Simulation summary

crystal; symmetry; case; theory; remark; result
FeRuP (iron ruthenium phosphide); P6̄2m; -; DFT-r2SCAN; -; "shear modulus 87 GPa; Young's modulus 230 GPa"
BaPdSi (barium palladium silicide); P2₁3; (201)-oriented surface; DFT-r2SCAN; -; surface energy 0.96 J/m²
MnIrTe₄ (manganese iridium telluride); P2/m; -; DFT-r2SCAN; -; "density 8.18 g/cm³; energy above competing phases 102 meV/atom; cohesive energy 3.54 eV/atom; states at Fermi level 0.49 per eV per atom"
Sr₄HfTi₂O₁₀ (strontium hafnium titanium oxide); Cmcm; -; DFT-HSE06; -; "calculated band gap with spin-orbit coupling 3.56 eV; density 5.82 g/cm³; energy above competing phases 22 meV/atom"
Cs₅BaPd₉Se₁₂ (cesium barium palladium selenide); Fmm2; (001)-oriented surface, slab: large; RPBE; relaxed again into space group Cm, with a volume 17% larger than its try's; "adsorption energy of OH by RPBE 1.34 eV; adsorption energy of OOH by RPBE 4.05 eV; adsorption energy of OH less that of OOH by RPBE -2.71 eV"
PbBiAl₂O₅F; P4₂/m; -; DFT-r2SCAN; -; volume 13.0 Å³ per atom
Li₂Ag₈Be₅Ge₄SiS₂₀; I4̄; -; DFT-HSE06; -; formation energy -0.67 eV per atom
Zn₂TiSnN₄ (zinc titanium tin nitride); Pmn2₁; -; r2SCAN+rVV10; -; "density 5.82 g/cm³; energy above competing phases 14 meV/atom; cohesive energy 4.46 eV/atom"
Ti₂Ta₁₄WSi₄B₁₈; Cmmm; -; DFT-r2SCAN; -; "density 12.05 g/cm³; energy above competing phases 35 meV/atom; cohesive energy 7.44 eV/atom; states at Fermi level 0.19 per eV per atom"
Y₂GaSn intermetallic; P2₁/m; (101̄)-oriented surface; DFT-r2SCAN; -; work function 2.73 eV
BaMn₄FeGe₂Sb; P4/nmm; -; DFT-r2SCAN; -; volume 20.0 Å³ per atom
ScSbO4; P2/c; -; G₀W₀@r2SCAN; -; calculated band gap by G0W0 5.33 eV
NaSr₃SiS₃(11̄0) surface; P1̄; -; DFT-r2SCAN; -; surface energy 0.39 J/m²
Ba₂CuH₄Cl; Ama2; -; DFT-r2SCAN; -; formation energy -0.90 eV per atom
AlNb₃(PO₄)₆; R3; -; DFT-r2SCAN; -; magnetic moment 0.00 μB per atom
barium hexafluorostannate; R3̄; -; DFT-r2SCAN; -; "density-of-states mass of the electrons 0.67 mₑ; density-of-states mass of the holes 27.78 mₑ; electrons' least distance to the next band, among the states near their edge 4.45 eV; electron mass in the lightest direction 0.67 mₑ; electron mass in the heaviest direction 0.70 mₑ; distance from the electrons' edge to the other spin's 0.00 eV"